Simulation summary

Task: estimate the r2SCAN result for Li solute at the Σ5(310)[001] STGB in fcc Cu (solute on the Cu site 2.1 Å away from the interface plane, boundary area of 0.81 nm² per solute atom) (remark: this method missed its lab check).
Answer: segregation energy from a substitutional site in bulk Cu (negative if bound) -0.04 eV

Q: What does r2SCAN molecular dynamics give for the recoil ejection of TiF from the surface of (100) surface of TiN, initially bare, with 1.4 fluorine atoms added per square nanometer (8.762 eV of recoil energy imparted along the outward normal to the entire TiF moiety, attached via 5 Ti–N bonds with its Ti lying 1.83 Å beneath the topmost atom, 0.71 nm² simulation cell, 0 K, single run)?
A: The magnetic moment within the TiF's atomic spheres (at 10.25 fs) is 0.00 μB, the magnetic moment within the TiF's atomic spheres (at 22 fs) is 0.68 μB, the magnetic moment within the TiF's atomic spheres (at 35.47 fs) is 1.25 μB, the magnetic moment within the TiF's atomic spheres (at 51.57 fs) is 1.62 μB, the magnetic moment within the TiF's atomic spheres (at 74.03 fs) is 1.83 μB and the magnetic moment within the TiF's atomic spheres (at 104.9 fs) is 1.95 μB.

Task: estimate the HSE06 on r2SCAN geometries result for a Zn atom (bonded to 4 O; 3.33 Å from the defect) at interstitial H (charge -1; as a hydroxyl; nearest metals Zn at 2.4 Å, Zn at 2.5 Å, In at 2.7 Å, In at 3.0 Å and Zn at 3.1 Å) in amorphous InGaZnO_x (In/Ga/Zn molar ratio 5/1/3) (remark: such values missed their lab check; a learned potential made the glass; it may ionize in a larger cell; metals trap two of the electrons, and in HSE06 such forms are almost never as stable as charge +1; the sign means little, as η is near 1).
Answer: quadrupole coupling C_Q of ⁶⁷Zn -23.3 MHz

Task: estimate the RPBE//r2SCAN+rVV10 result for the reaction O-H* + Si2Cl6 → O-Si(SiCl3)Cl2* + HCl (first ligand exchange; SiCl3 = trichlorosilyl) on hydroxylated anatase TiO2(001), with 4.7 terminal OH per nm² (1.28 nm² cell) (remark: not checked against measurements; a more strongly bound state lies off this path).
Answer: adsorption energy before reaction (negative if bound) 0.48 eV

Q: What does r2SCAN give for an In atom (bonded to 4 O; to 6 O without the defect; 2.56 Å from the defect) at an O vacancy (charge +2; the missing O was bonded to 3 In and 1 Ga; nearest metals Ga at 2.3 Å, In at 2.6 Å, In at 2.6 Å, In at 2.6 Å and Zn at 2.7 Å) in amorphous In-Ga-Zn oxide (In:Ga:Zn = 4:1:1) (remark: such values missed their lab check, which had only other elements; a learned potential made the glass)?
A: The quadrupole coupling C_Q of ¹¹⁵In is 210 MHz and the field-gradient asymmetry η is 0.83.

Q: What does transition-state theory on rev-vdW-DF2//r2SCAN+rVV10 give for the etch step (*N)3SiF + HCl(g) → (*N)2SiClF + *NH (HCl breaking the Si-N back bond) on a-Si<sub>3</sub>N<sub>4</sub> with 4.3 NH<sub>2</sub>/nm² and 4.3 NH/nm² (central Si with r(Si–F) = 1.61 Å and r(Si–N) = 1.74, 1.74, 1.75 Å before reaction, scissile bond 1.74 Å, A<sub>cell</sub> = 1.16 nm²) (remark: r2SCAN+rVV10 missed its lab check on barriers; a higher saddle may lie on the way; a proton is already shared or passed in the adsorbed state; its edge-sharing tetrahedra may be unusually reactive; one patch of a glass that a learned potential made; one site of one small amorphous model; the saddle covers only a later part of the step; the surface is metastable, as it has a lower form)?
A: The log10 of the rate constant of crossing the barrier in s⁻¹ (from the adsorbed state, 25 °C) is -24.2, the log10 of the rate constant of crossing the barrier in s⁻¹ (from the adsorbed state, 250 °C) is -8.4 and the log10 of the rate constant of crossing the barrier in s⁻¹ (from the adsorbed state, 600 °C) is 0.1.

Task: estimate the ωB97M-V/SMD//B3LYP-D4 result for the breaking of the silicon–nitrogen bond of Si(CH<sub>3</sub>)(NH<sub>2</sub>)<sub>2</sub>-NHSiH<sub>3</sub>, a cluster mimicking SiCN, by the F⁻ anion with the NH<sub>4</sub>⁺ cation in water (associative reaction path, 1 M etchant as a preformed complex, 3 added explicit waters) (remark: this method missed its lab check).
Answer: electronic energy of the third intermediate relative to the separated reactants (adduct) -42.3 kJ/mol, electronic energy of the fourth transition state relative to the separated reactants (Si-N breaks) -41.8 kJ/mol and electronic energy of the product complex relative to the separated reactants -104.6 kJ/mol

Q: What does LAK on r2SCAN geometries give for a Ga atom (neighbours O at 1.83, 1.83 and 1.88 Å; H at 1.52 Å; nearest metal Ga at 2.78 Å; 1.52 Å from the defect) at interstitial H (charge -1; as H on metal; nearest metals Ga at 1.5 Å, In at 2.3 Å, Ga at 2.3 Å, Ga at 3.5 Å and Ga at 3.5 Å) in amorphous In-Ga oxide (In:Ga = 1:5) (remark: such values missed their lab check; a learned potential made the glass; usually not the lowest form at this charge; includes a lasting rearrangement of the glass; the sign means little, as η is near 1)?
A: The quadrupole coupling C_Q of ⁷¹Ga is -25.9 MHz and the field-gradient asymmetry η is 0.93.

Task: estimate the r2SCAN result for Pca2₁ Hf<sub>0.5</sub>Zr<sub>0.5</sub>O<sub>2</sub> with 3.12% Be on cation sites, compensated by vacancies on 1.56% of O sites ((001) film, 0% biaxial strain, Zr<sub>16</sub>Hf<sub>15</sub>BeO<sub>63</sub> SQS cell, homogeneous polarization switching via the tetragonal phase) (remark: not checked against measurements; the tetragonal structure is distorted).
Answer: switching barrier 40.9 meV per formula unit, energy of the reversed state relative to the start, with the dopants left in place 18.0 meV per formula unit and spontaneous polarization (half the charge switched along c) 43.8 μC/cm²

Q: What does r2SCAN on r2SCAN+rVV10 geometries give for one HF molecule in As<sub>2</sub>Se<sub>3</sub> with an amorphous structure (diffusion bottleneck in a single cell, its center 2.54 Å from the closest atom of the guest-free glass, closest contact d(H–Se) = 2.44 Å) (remark: not checked against measurements; a learned potential made the glass)?
A: The barrier to permeation (highest point of the easiest path through the glass, relative to the free gas) is 0.20 eV and the barrier to diffusion (highest point of the easiest path through the glass, relative to the lowest site) is 0.63 eV.

Q: What does PBEsol on r2SCAN geometries give for vacancy-assisted Ca migration in molybdenum silicide MoSi<sub>2</sub> [I4/mmm] (on the Si sublattice, in a pair with one Si vacancy) (remark: not checked against measurements; activation energies built on it missed their lab check)?
A: The migration barrier (within the (001) plane) is 1.29 eV, the upper bound on the migration barrier (in all three dimensions) is 2.20 eV and the top of the highest hop in which the guest moves (above the lowest guest-vacancy pair) is 0.32 eV.

Q: What does r2SCAN give for a Ca substitutional on Al in luzonite-type Ga<sub>3</sub>AlAs<sub>4</sub> (chemically ordered alloy)?
A: The Bader charge of the Ca atom (defect charge -1) is 1.40 e.

Task: estimate the rev-vdW-DF2 result for the reaction CH3OH* → CH3O* + H* on Ru(0001) precovered with 1.9 (MeCp) per nm² (1.59 nm² cell) (remark: this method missed its lab check on clean surfaces' barriers; the clean surface's cell may differ in width).
Answer: energy of the transition state less that on the clean surface, both relative to the gas 0.02 eV

Q: What does HSE06 on r2SCAN+rVV10 geometries give for ZrSSe(S-Zr-Se)/HfSe<sub>2</sub> in AbC BcA stacking, ZrSSe on top and its atoms listed from the bottom (anion positions in capital letters, lowest plane first, strained to remove the lattice mismatch) (remark: not checked against measurements)?
A: The valence band maximum relative to the vacuum above (at Γ) is -6.169 eV, the share of the valence band maximum on layer 1 from the bottom is 99 %, the share of the valence band maximum on layer 2 from the bottom is 1 %, the conduction band minimum relative to the vacuum above (at M) is -5.101 eV, the share of the conduction band minimum on layer 1 from the bottom is 36 % and the share of the conduction band minimum on layer 2 from the bottom is 64 %.

Q: What does ωB97M-V/C-PCM//B3LYP-D4 give for the aqueous oxidation of the Si-Si bond of SiH2-Si on an edge of a ten-atom cage cut from silicon and capped with H, as on a (100) face (a cluster model of silicon) by H2O2 with HF (3 further explicit waters, etchant at 1 mol/L, its parts already together, one-step oxidation) (remark: this method missed its lab check)?
A: The Gibbs energy barrier at 25 °C (largest rise from the reactants or any minimum reached first) is 136.9 kJ/mol and the log10 of the Eyring rate per bond in s⁻¹ (25 °C, 1 mol/L of preassociated etchant) is -11.2.

Q: What does transition-state theory with Eckart tunneling on CCSD(T)//ωB97X-D3(BJ) give for the insertion reaction HfF<sub>4</sub> + SiHCl → Hf(SiHClF)F<sub>3</sub> in the gas phase (remark: the same calculation in ωB97M-V missed its lab check on rates; in ωB97M-V at 300 °C it's limited by collisions, so only an upper bound; overstated, as the saddle lies below the reactants; may be far slower at low pressure; its basis overbinds saddles with such heavy atoms, so the barrier is probably too low)?
A: The log10 of the rate constant in cm³ molecule⁻¹ s⁻¹ (100 °C, high-pressure limit) is -9.5, the log10 of the rate constant in cm³ molecule⁻¹ s⁻¹ (200 °C, high-pressure limit) is -9.5, the log10 of the rate constant in cm³ molecule⁻¹ s⁻¹ (300 °C, high-pressure limit) is -9.4 and the log10 of the rate constant in cm³ molecule⁻¹ s⁻¹ (400 °C, high-pressure limit) is -9.5.

Task: estimate the PBEsol result for the band of the antisymmetric W-O stretch of O bonded to Mo and two W (one mode per cell) at the reacting site after the step MoO2Cl2 → MoO2Cl* + Cl* on bare W(110) (1.1 nm² cell) (remark: such values missed their lab check in r2SCAN+rVV10; the product may have lower forms).
Answer: harmonic wavenumber 326 cm-1

Q: What does r2SCAN on HSE06 geometries give for the complex formed by a Si substitutional on Al and a N substitutional on O in theta-Al<sub>2</sub>O<sub>3</sub> (q = +1, S = 1/2, Al site (4 O neighbors, d<sub>avg</sub> = 1.77 Å) and O site (3 Al neighbors, d<sub>avg</sub> = 1.79 Å), point group ~C1)?
A: The net spin on all the Al atoms is -0.01 electrons, the net spin on all the N atoms is 0.81 electrons, the net spin on all the O atoms is 0.20 electrons and the net spin on all the Si atoms is 0.00 electrons.

Q: What does r2SCAN give for an O atom (bonded to 1 In and 3 Zn; 3.73 Å from the defect) at interstitial H (charge -1; as H on metal; nearest metals Zn at 1.7 Å, Zn at 1.7 Å, Zn at 1.9 Å, Zn at 3.1 Å and Zn at 3.2 Å) in indium zinc oxide (amorphous, 1 In per 5 Zn) (remark: not checked against measurements; a learned potential made the glass; usually not the lowest form at this charge; without the cell's charged background, about 0.2 eV higher per unit of positive charge; with the core hole its sign may differ)?
A: The initial-state O 1s binding-energy shift (relative to its element's mean in the defect-free film) is 0.17 eV and the initial-state O 1s binding-energy shift (relative to the same atom without the defect) is 0.12 eV.

Task: estimate the RPBE result for a single Al adatom at a close-packed step of fcc Co(100) (remark: the same calculation in r2SCAN+rVV10 missed its lab check on metal adatoms).
Answer: adsorption energy at the step's foot, from the free atom (negative if bound) -4.007 eV

Q: What does ωB97X-D3(BJ) give for the gas-phase reaction Ru(C2H5)Cp(CO)2 + Si(OH)3(Si(OH)3) → Ru(Si(OH)3)Cp(CO)2 + Si(OH)3(CH2CH3) (second reactant: a molecular model of an oxygen vacancy, which is an Si-Si bond; surface modeled: silica)?
A: The reaction entropy at 298 K and 1 bar is 8.6 J/(mol K) and the zero-point contribution to the reaction enthalpy is -0.8 kJ/mol.

Q: What does RPBE//r2SCAN+rVV10 give for the etch step (*Si)SiCl3 + *Si-Cl → *Si-*Si + SiCl4(g), where the two that stay were already bonded before the step (SiCl4 leaving, with a neighbour's Cl; once the site has reacted with 2 Cl2; Ge in place of one of the site's Si neighbours) on Si(100)-(2×1) passivated with one Cl per dimer atom (two per dimer) (1.18 nm² supercell) (remark: r2SCAN+rVV10 missed its lab check on desorption; a better way to the gas may need less; a ligand bridges two atoms, which the equation doesn't show; includes the strain of a crowded layer; other bonds change too)?
A: The desorption energy of the gaseous product is -0.19 eV.

Q: What does PBEsol ΔSCF on r2SCAN+rVV10 geometries give for an O atom (in C6O6W; bonded to C; 3.3 Å above the adsorbate-free surface's top heavy atom; one of 3 alike) of reacted W(CO)6 (turned into C6H2NO6W (with NH2 from the slab, on Hf)) on aminated monoclinic HfO2(001), with 3.8 bridging NH2 and 3.8 bridging OH per nm² (coverage 0.95 per nm²) (remark: its lab check passed, but had no case like this; the surface is metastable, as it has a lower form; other products may be lower)?
A: The core-level O 1s binding energy (from the vacuum level of the adsorbate-free surface, calibrated to one measured line) is 537.73 eV and the core-level O 1s binding-energy shift (relative to the substrate's own line) is 2.91 eV.

Task: estimate the HSE06 result for Hg on Zr's site in monoclinic ZrO2 [P21/c] (charge -1, spin 1/2, about C1 symmetry, nucleus: Hg with 6 O at 2.12 to 2.43 Å, part of the defect, 2.2 Å from the atom with the most spin) (remark: this charge is never the stable one; the isotropic part lacks core polarization).
Answer: principal ¹⁹⁹Hg hyperfine value (smallest in size) -1685 MHz, principal ¹⁹⁹Hg hyperfine value (middle in size) -1753 MHz and principal ¹⁹⁹Hg hyperfine value (largest in size) -2065 MHz